Computed values

When AlGaInP3 (P3m1, trigonal) is calculated with PET-OMat-S (machine-learned potential), the bulk modulus B is 71 GPa.

We ran DFT-LDA on B2 NiMn (Pm-3m, cubic) and found that its bulk modulus B is 192 GPa.

When Sn2Ge2Se3Te (P4/mmm, tetragonal) is calculated with PET-OMAD-S (machine-learned potential), the bulk modulus B is 47 GPa.

We ran PET-OMAD-S (machine-learned potential) on Ga9ScLa2 (P-3m1, trigonal) and found that its bulk modulus B is 68 GPa.

When SnPdLa (F-43m, cubic) is calculated with DFT-LDA, the bulk modulus B is 85 GPa.

When Al2NP (Pmc21, orthorhombic) is calculated with PET-MAD-S 1.6 (machine-learned potential), the bulk modulus B is 133 GPa.

We ran PET-OMat-S (machine-learned potential) on CoPdGeSi (Pmn21, orthorhombic) and found that its bulk modulus B is 152 GPa.

When Au3Rh3Mn2 (P-4m2, tetragonal) is calculated with MACE-MPA-0 (machine-learned potential), the bulk modulus B is 161 GPa.

We ran Stillinger-Weber (force field) on Hg6S3SeTe2 (P3m1, trigonal) and found that its bulk modulus B is 53 GPa.

We ran GFN1-xTB (tight binding) on Bi6Te5Se (P3m1, trigonal) and found that its bulk modulus B is 73 GPa.

We ran DFT (PBEsol) on TiWAs2 (Imm2) and found that its bulk modulus B is 174 GPa.

We ran rVV10 on InGaS2 (P63mc) and found that its bulk modulus B is 33 GPa.

We ran DFT (PBE) on GaScN2 (P3m1, trigonal) and found that its bulk modulus B is 145 GPa.

We ran PET-OMat-S (machine-learned potential) on Li2VCo3O8 (R3m) and found that its bulk modulus B is 126 GPa.

When RhTh (Cmcm, orthorhombic) is calculated with DFT (PBEsol), the bulk modulus B is 128 GPa.

When SrTi2ZrO6 (P4/mmm) is calculated with DFT (PBEsol), the bulk modulus B is 197 GPa.

We ran PET-OMat-S (machine-learned potential) on CaTiMn4Si4 (C2/m) and found that its bulk modulus B is 129 GPa.

We ran MACE-MPA-0 (machine-learned potential) on Mo3B (Cmcm, orthorhombic) and found that its bulk modulus B is 285 GPa.

We ran MACE-MPA-0 (machine-learned potential) on AlGa3InSbAs4 (Cm, monoclinic) and found that its bulk modulus B is 56 GPa.

When CSi3 (P-4m2) is calculated with PET-MAD-S 1.6 (machine-learned potential), the bulk modulus B is 126 GPa.

We ran SevenNet-0 (machine-learned potential) on PbSiGe2 (R3m, rhombohedral) (remark: doubtful: it relaxed to a cell whose proportions differ from the given one's by over 8%) and found that its bulk modulus B is 41 GPa.

We ran DFT (PBE) on silver selenide (Cmcm, orthorhombic) (relaxed from Cmcm) (remark: doubtful: it relaxed to a cell whose proportions differ from the given one's by over 8%) and found that its bulk modulus B is 23 GPa.

When Nb3Ta2P5 (Amm2, orthorhombic) is calculated with PET-OMAD-S (machine-learned potential), the bulk modulus B is 184 GPa.

When BN (P-6m2) is calculated with vdW-DF-cx, the bulk modulus B is 152 GPa. When BN (cubic, F-43m) is measured, the bulk modulus is 400 GPa.